Computed values

Calculations on the initial uptake of dimethylbis(methylcyclopentadienyl)hafnium with no inhibitor on Cu(111) (clean) vs. a-SiO2 (4.1 OH nm⁻²) (at 10 Pa precursor) with transition-state theory on optB88-vdW//r²SCAN+rVV10 (no better than guessing on published processes) (remark: r2SCAN+rVV10 missed its lab check on sticking probabilities; first steps on ideal surfaces, not a film's selectivity; one patch of a glass that a learned potential made; the limits are for a further step that takes 1 s or no time; the slab has a lower form; this approach missed its lab check on selectivity; uptake on Cu(111) may be too high) yield a lower limit of log10 of the uptake rate on Cu(111) over that on SiO2 (150 °C) of -9.1, a lower limit of log10 of the uptake rate on Cu(111) over that on SiO2 (250 °C) of -8.1, a lower limit of log10 of the uptake rate on Cu(111) over that on SiO2 (350 °C) of -7.1, a upper limit of log10 of the uptake rate on Cu(111) over that on SiO2 (150 °C) of -5.6, a upper limit of log10 of the uptake rate on Cu(111) over that on SiO2 (250 °C) of -5.7 and a upper limit of log10 of the uptake rate on Cu(111) over that on SiO2 (350 °C) of -5.3.